DFT results

According to r2SCAN meta-GGA, orthorhombic scandium phosphide (Sc3P) (Cmcm, No. 63) (NSP calculation) has a mass per unit volume of 3.35 g/cm3, a crystal binding energy relative to isolated atoms of 4.75 eV per atom and an electronic DOS g(EF) of 0.914 per eV per atom.

At the r2SCAN meta-GGA level, monoclinic silver chromium sulfide (AgCr5S8) (Cm, No. 8) shows a mass per unit volume of 3.89 g/cm3, an E_hull (compound itself excluded from the hull) of 51 meV atom⁻¹ and a crystal binding energy relative to isolated atoms of 4.05 eV per atom.

At the r2SCAN meta-GGA level, rhombohedral Ni2ScSbO6 (R3, No. 146) shows a mass per unit volume of 5.84 g/cm3, an E_hull (compound itself excluded from the hull) of -3 meV atom⁻¹ and a crystal binding energy relative to isolated atoms of 5.30 eV per atom.

According to r2SCAN meta-GGA, triclinic indium gallium oxide (InGa7O12) (P-1, No. 2) has a mass per unit volume of 6.04 g/cm3, an E_hull (compound itself excluded from the hull) of 7 meV atom⁻¹ and a crystal binding energy relative to isolated atoms of 4.87 eV per atom.